r2SCAN meta-GGA predicts that tetragonal tin monophosphide has a phonon-limited resistivity at 300 K along the most conductive direction (r2SCAN) of 6.00 micro-ohm cm, a maximum-to-minimum directional resistivity ratio from the r²SCAN functional of 8.04, an electrical resistivity due to phonon scattering at 77 K, calculated with Ziman's formula and the r2SCAN functional of 1.07 micro-ohm cm, a temperature coefficient of resistivity (TCR) due to electron-phonon scattering at 300 K, calculated with r2SCAN of 0.377 % per K, a Drude momentum relaxation time at T = 300 K calculated with r²SCAN of 10.6 fs and a r2SCAN plasma frequency of 7.39 eV.

r2SCAN meta-GGA predicts that GeSb3O6(001) [P2_1, #4] has a γ_surf of 0.29 J/m2.

ensemble Monte Carlo (on r2SCAN's valleys corrected by HSE06) gives HgZn2Se3 [Imm2, #44] (bands: hse06, direction: fastest, kelvin: 300, field: 100, length: 50) a maximum electron drift velocity of 1.74 10⁷ cm/s, a field required for 90% of maximum electron velocity of 15 kV/cm, an electron peak-velocity field of 20 kV/cm, a drop in electron drift velocity from its peak to its value at twice the peak field of 34 %, an electron drift velocity at 100 kV/cm of 0.68 10⁷ cm/s and an average energy per electron in an electric field of 100 kV/cm of 1.183 eV.

AMSET without the carriers' screening of phonons (r2SCAN's bands fitted to HSE06's, with spin-orbit coupling) predicts that Cu3HgZn2GaSiTe8 [P2, #3] has a relative contribution of polar optical phonons to hole scattering in the pure crystal at 600 K of 95 %, a best-to-worst-axis S²σ ratio at 600 K from AMSET, at the hole concentration that maximises the best-axis S²σ of 1.1, a doping-optimised p-type AMSET power factor along the most favourable axis at 600 K of 20.5 μW/(cm K²), an electrical conductivity σ computed with AMSET for 10¹⁹ cm⁻³ hole doping at 600 K of 72 S/cm and a hole mobility at p = 10¹⁹ cm⁻³ and 600 K (AMSET) of 45 cm2/V·s.

r2SCAN meta-GGA gives Ba5Nd3F19 [R3m] (remark: 4f moments left out) a net spin moment of 0.00 μB per atom.

a learned potential, harmonic, on a structure that the potential relaxed and DFT didn't gives Li5Mg2Nb5Ag6Sn2 [P4/mmm, #123] a lowest Γ-point optical phonon frequency from a machine-learned potential (negative if imaginary) of 22 cm-1, a highest Γ-point phonon frequency without LO-TO splitting (machine-learning potential) of 369 cm-1, a minimum phonon frequency over cell-doubling q-points with a machine-learned interatomic potential (negative values denote imaginary frequencies) of -15 cm-1, a largest imaginary phonon frequency from a machine-learning potential (given as negative, 0 if none) of -15 cm-1 and a highest phonon wavenumber calculated with a machine-learning force field of 379 cm-1.

HSE06 hybrid DFT predicts that lutetium pyrosilicate (Lu2Si2O7) [P4_12_12, #92] has a ΔH_f of -3.33 eV per atom.

r2SCAN+rVV10 gives InSbTe [Pnma, #62] (temperature: 300) a lattice thermal conductivity along the c axis at 300 K (BTE, r2SCAN) of 0.74 W/(m K).

r2SCAN+U gives Sr2Cu(PO4)2 [C2/m, #12] a V/N of 14.2 Å³ per atom.

HSE06 hybrid DFT predicts that Mg3Al4C4Se [R-3m, #166] has a computed band gap of 1.55 eV.

r2SCAN meta-GGA gives CaLaZnNbN4 [I-4, #82] a V/N of 14.8 Å³ per atom.

HSE06 hybrid DFT predicts that bismuth scandate (BiScO3) [R3c, #161] has a net spin moment of 0.00 μB per atom.